DFT results

According to RPBE, diffusion of the O interstitial or interstitialcy along the (10-12) twin boundary in WC-type TaN (remark: not checked against measurements) has a segregation energy from the same defect in bulk TaN (negative if bound) of -3.02 eV.